Computed values

* gaseous HfCl4(PMe3)⁻, doublet, anion of: tetrachloro(trimethylphosphine)hafnium: ωB97X-D3(BJ) highest Hirshfeld-partitioned spin population at a single Cl center 0.08, spin population on PMe₃ (Hirshfeld) 0.12
* gaseous LaCl3(OH2)⁻, doublet, anion of: aquatrichlorolanthanum: ωB97X-D3(BJ) highest Hirshfeld-partitioned spin population at a single Cl center 0.02, Hirshfeld spin population on the aqua ligand 0.01